Boltzmann transport at a constant relaxation time (r²SCAN's bands fitted to HSE06's, with spin-orbit coupling) predicts that Mo3Se2S4 in C2/c (temperature: 600, bands: hse06, doping: 21) has a S (p-type, 10²¹ cm⁻³, 600 K, constant τ) of 78 uV/K, a hole transport effective mass at 600 K and a carrier density of 10²¹ cm⁻³ of 1.00 m0, a Nv*K* (p = 10²¹ cm⁻³, T = 600 K) of 1.6, a power factor S²σ at optimal hole doping at 600 K for a relaxation time of 10 fs of 12.4 μW/(cm K²), a maximum p-type power factor along the best axis at 600 K (τ = 10 fs) of 19.7 μW/(cm K²) and a ratio of the maximum p-type power factor along the best axis to the worst-axis power factor at the same carrier concentration and 600 K of 4.7.

Boltzmann transport at a constant relaxation time (r²SCAN's bands fitted to HSE06's, with spin-orbit coupling) predicts that sulvanite Cu3NbTe4 in P-43m (temperature: 600, bands: hse06, doping: 21) has a S (p-type, 10²¹ cm⁻³, 600 K, constant τ) of 65 uV/K, a hole transport effective mass at 600 K and a carrier density of 10²¹ cm⁻³ of 0.79 m0, a Nv*K* (p = 10²¹ cm⁻³, T = 600 K) of 1.7, a power factor S²σ at optimal hole doping at 600 K for a relaxation time of 10 fs of 16.8 μW/(cm K²), a maximum p-type power factor along the best axis at 600 K (τ = 10 fs) of 16.8 μW/(cm K²) and a ratio of the maximum p-type power factor along the best axis to the worst-axis power factor at the same carrier concentration and 600 K of 1.0.

Boltzmann transport at a constant relaxation time (r²SCAN's bands fitted to HSE06's, with spin-orbit coupling) predicts that Ba2AlNbO6 in Fm-3m (temperature: 600, bands: hse06, doping: 21) has a S (p-type, 10²¹ cm⁻³, 600 K, constant τ) of 224 uV/K, a hole transport effective mass at 600 K and a carrier density of 10²¹ cm⁻³ of 2.01 m0, a Nv*K* (p = 10²¹ cm⁻³, T = 600 K) of 5.0, a power factor S²σ at optimal hole doping at 600 K for a relaxation time of 10 fs of 70.1 μW/(cm K²), a maximum p-type power factor along the best axis at 600 K (τ = 10 fs) of 70.1 μW/(cm K²) and a ratio of the maximum p-type power factor along the best axis to the worst-axis power factor at the same carrier concentration and 600 K of 1.0.

Boltzmann transport at a constant relaxation time (r²SCAN's bands fitted to HSE06's, with spin-orbit coupling) predicts that Li2MgH4 in Cmmm (temperature: 600, bands: hse06, doping: 21) has a S (p-type, 10²¹ cm⁻³, 600 K, constant τ) of 202 uV/K, a hole transport effective mass at 600 K and a carrier density of 10²¹ cm⁻³ of 1.35 m0, a Nv*K* (p = 10²¹ cm⁻³, T = 600 K) of 6.9, a power factor S²σ at optimal hole doping at 600 K for a relaxation time of 10 fs of 85.5 μW/(cm K²), a maximum p-type power factor along the best axis at 600 K (τ = 10 fs) of 105.9 μW/(cm K²) and a ratio of the maximum p-type power factor along the best axis to the worst-axis power factor at the same carrier concentration and 600 K of 1.5.